DFT results

With r²SCAN, we obtain for an Be atom inserted into amorphous W4N (largest-void insertion with ionic relaxation, mean of the per-site values) (remark: this method missed its lab check; a learned potential made the glass; the glass settled further at some sites; single hops understate the barrier to diffusion) a single-hop diffusion barrier, easiest hop of 1.22 eV and a dissolution energy at the saddle point of the lowest-barrier hop, relative to bulk Be of 0.85 eV.
Calculations on an P atom inserted into amorphous Ru50Ti50 (largest-void insertion with ionic relaxation, mean of the per-site values) with PBEsol on r2SCAN geometries (remark: the same calculation in r2SCAN missed its lab check; a learned potential made the glass; the glass settled further at some sites; single hops understate the barrier to diffusion) yield a single-hop diffusion barrier, easiest hop of 0.95 eV.